Calculations on BaCd4Al12S21 (space group Fmm2) with r²SCAN+rVV10 yield a rigidity modulus of 23 GPa and an elastic modulus of 57 GPa.
With r2SCAN, we obtain for ThCu4Al8 (space group I4/mmm) a rigidity modulus of 62 GPa and an elastic modulus of 158 GPa.
With r²SCAN+rVV10, we obtain for TaOI3 (space group P63/mcm) a rigidity modulus of 12 GPa and an elastic modulus of 31 GPa.
Calculations on Ta3Ge (space group P42/n) with r²SCAN+rVV10 yield a rigidity modulus of 85 GPa and an elastic modulus of 226 GPa.
Calculations on ZnAlCrS4 (space group P4122) with r2SCAN yield a rigidity modulus of 50 GPa and an elastic modulus of 127 GPa.
With r2SCAN, we obtain for NaTaS2 (space group P-6m2) a rigidity modulus of 51 GPa and an elastic modulus of 129 GPa.
Calculations on ZnGaAlTeSe3 (space group P1) with r²SCAN+rVV10 yield a rigidity modulus of 26 GPa and an elastic modulus of 65 GPa.
Calculations on Nb3MoN6 (space group Pmc21) with r2SCAN yield a rigidity modulus of 188 GPa and an elastic modulus of 474 GPa.
With r2SCAN, we obtain for LiRuO3 (space group C2/m) a rigidity modulus of 33 GPa and an elastic modulus of 88 GPa.
With r2SCAN, we obtain for RbZr2N3 (space group P-3m1) a rigidity modulus of 80 GPa and an elastic modulus of 200 GPa.
Calculations on Al2SbAsO8 (space group P2) with r²SCAN+rVV10 yield a rigidity modulus of 141 GPa and an elastic modulus of 352 GPa.
With r²SCAN+rVV10, we obtain for Ce2Y2O7 (space group Fd-3m) a rigidity modulus of 77 GPa and an elastic modulus of 201 GPa.
Calculations on Li5Rh3In8 (space group Pm-3m) with r2SCAN yield a rigidity modulus of 37 GPa and an elastic modulus of 96 GPa.
Calculations on VBO4 (space group I-4) with r2SCAN yield a rigidity modulus of 25 GPa and an elastic modulus of 52 GPa.
With r2SCAN, we obtain for Lu7MgAl7SiO24 (space group P1) a rigidity modulus of 128 GPa and an elastic modulus of 321 GPa.
With r2SCAN, we obtain for Ti6TaRu7 (space group R-3) a rigidity modulus of 120 GPa and an elastic modulus of 308 GPa.
Calculations on Ru8Al3Ge4Si3 (space group P4/nmm) with r2SCAN yield a rigidity modulus of 117 GPa and an elastic modulus of 296 GPa.
With r2SCAN, we obtain for SrMgSi (space group Pnma) a rigidity modulus of 36 GPa and an elastic modulus of 85 GPa.
Calculations on Ta3Os (space group P4/nmm) with r2SCAN yield a rigidity modulus of 107 GPa and an elastic modulus of 283 GPa.
With r²SCAN+rVV10, we obtain for RbIn9As8Te2 (space group P-4m2) a rigidity modulus of 23 GPa and an elastic modulus of 59 GPa.
Calculations on Li11Ti24N36 (space group Cmm2) with r2SCAN yield a rigidity modulus of 141 GPa and an elastic modulus of 345 GPa.
Calculations on Cu13NiO8 (space group Cm) with r2SCAN yield a rigidity modulus of 8 GPa and an elastic modulus of 24 GPa.
Calculations on chalcopyrite-type ZnSnP2 with r²SCAN+rVV10 yield a rigidity modulus of 44 GPa and an elastic modulus of 110 GPa.
Calculations on MgBe10C4N2 (space group R-3m) with r2SCAN yield a rigidity modulus of 215 GPa and an elastic modulus of 475 GPa.
Calculations on Ru4Zn2Si3 (space group I4/mmm) with r2SCAN yield a rigidity modulus of 92 GPa and an elastic modulus of 241 GPa.
With r2SCAN, we obtain for MgAs2O6 (space group C2/c) a rigidity modulus of 44 GPa and an elastic modulus of 109 GPa.
With r2SCAN, we obtain for BaSn(BO3)2 (space group R-3) a rigidity modulus of 43 GPa and an elastic modulus of 114 GPa.
Calculations on SnMoAs22Te12Se24 (space group P1) with r²SCAN+rVV10 yield a rigidity modulus of 18 GPa and an elastic modulus of 45 GPa.
With r2SCAN, we obtain for L12 Pt3In a rigidity modulus of 68 GPa and an elastic modulus of 185 GPa.
With r2SCAN, we obtain for VMoO5 (space group Pnma) a rigidity modulus of 36 GPa and an elastic modulus of 88 GPa.
Calculations on K2ZnTe2 (space group Ibam) with r²SCAN+rVV10 yield a rigidity modulus of 9 GPa and an elastic modulus of 24 GPa.
Calculations on ordered Na2LiO5S (space group I4/mmm) with r2SCAN yield a rigidity modulus of 25 GPa and an elastic modulus of 65 GPa.